Simulation summary

* IrAl in Pm-3m, free-standing 0.64 nm thick (110) film, 3 atomic layers, with 7.9 O atoms/nm² adsorbed in an ordered layer on the top face, 300 K, current along [1-10]: DFT (r2SCAN) (remark: not checked against measurements) ballistic conductance per width 3.90 G₀/nm, ballistic conductance per cross-sectional area 0.476 ×10¹⁵ S/m², ratio to the bulk's ballistic conductance per area 1.55, ratio to the bulk's conductivity (at the same constant relaxation time) 0.691, ratio to the clean film's ballistic conductance (along the same crystal direction) 0.562
* cubic yttrium oxide in Ia-3, Ru interstitial defect (Ru_i), Δμ_i = 0 for all elements, relative to the elemental phases: rev-vdW-DF2 with HSE06 band edges (remark: a lower state may be missing; not checked against measurements) formation energy with Fermi level in mid gap 3.53 eV, most stable charge with Fermi level in mid gap 2 e
* monoclinic HfO2 (P21/c) alloyed with Sn at 25% of the metal sites, fully relaxed, single Hf24Sn8O64 SQS: hybrid DFT (HSE06) mean static permittivity (at fixed strain) 18.2, lowest principal static permittivity (at fixed strain) 14.1, middle principal static permittivity (at fixed strain) 18.2, highest principal static permittivity (at fixed strain) 22.3
* iridium in Fm-3m, O substituting for Ir in an off-center position: RPBE (remark: not checked against measurements; may not be converged with the cell's size) formation energy relative to that of O's most stable site 0.00 eV
* non-crystalline In–Ga–Zn oxide with [In]:[Ga]:[Zn] = 5:1:3, O atom (neighbours Ga at 1.82 Å (which has 4 O), Ga at 1.87 Å (3 O), Zn at 2.04 Å (5 O); 3.13 Å from the defect) at an O vacancy (charge 0; the missing O was bonded to 1 Ga and 2 Zn; nearest metals Ga at 1.6 Å, Zn at 1.7 Å, Zn at 1.8 Å, In at 3.0 Å and Ga at 3.4 Å): r²SCAN with half a core hole (remark: such values missed their lab check; a learned potential made the glass) shift of the onset of the O K-edge absorption (relative to the same atom without the defect) -1.55 eV, shift of the centroid of the O K-edge absorption (relative to the same atom without the defect) 0.07 eV
* the gas-phase reaction Rh(C2H4)2(acac) → Rh(C2H4)(acac) + C2H4, acac: acetylacetonate: RPBE//PBE0-D3(BJ) (remark: not checked against measurements) reaction enthalpy at 298 K 130.8 kJ/mol
* gas-phase dissociative electron attachment e⁻ + c-C5F10 → C5F9⁻ (SMILES F[C]1C(F)(F)C(F)(F)C(F)(F)C1(F)F) + F, parent molecule: decafluorocyclopentane: r²SCAN-D4//ωB97X-D3(BJ) (remark: not checked against measurements) thermochemical threshold energy at 0 K 1.59 eV
* bare TiN(100), reaction Hf(NEtMe)4 → C12H31HfN4* + H* (by C-H scission, with the H going to the surface's N; Hf(NEtMe)4 = tetrakis(ethylmethylamido)hafnium), 1.16 nm² cell: rev-vdW-DF2//r²SCAN+rVV10 (remark: r2SCAN+rVV10 missed its lab check on barriers; crowded by its periodic images) activation barrier (from the adsorbed state) 1.22 eV, transition-state energy (relative to the separated reactants) -1.11 eV
* nickel monoaluminide in Pm-3m, tensile loading in the [111] direction, uniaxial stress state: DFT (r2SCAN) (remark: past the first instability in r2SCAN) distance between the Ni-Al neighbours that the load stretches most (at 15% tensile strain) 2.849 Å, distance between the Ni-Al neighbours that the load stretches most (at 17.5% tensile strain) 2.911 Å, distance between the Ni-Al neighbours that the load stretches most (at 20% tensile strain) 2.973 Å, distance between the Ni-Al neighbours that the load stretches most (at 22.5% tensile strain) 3.035 Å, distance between the Ni-Al neighbours that the load stretches most (at 25% tensile strain) 3.097 Å, distance between the Ni-Al neighbours that the load stretches most (at 27.5% tensile strain) 3.158 Å
* gaseous Si(OH)3(OEt), name: ethoxytrihydroxysilane: ωB97M-V without VV10//ωB97X-D3(BJ) (remark: not checked against measurements) mean static electronic polarizability 9.50 Å³
* gas-phase reaction e + TiFCl2 → TiFCl + Cl⁺ + 2e: CCSD(T)//ωB97X-D3(BJ) (remark: not checked against measurements) thermochemical threshold energy at 0 K 17.68 eV
* gas-phase reaction Hf(OMe)4(NH3) → Hf(OMe)4 + NH3: a collision-limit estimate on PBE0-D3(BJ) (remark: not checked against measurements) log10 of an upper bound on the high-pressure rate constant in s⁻¹ (200 °C) 10.3, log10 of an upper bound on the high-pressure rate constant in s⁻¹ (300 °C) 11.3, log10 of an upper bound on the high-pressure rate constant in s⁻¹ (400 °C) 12.0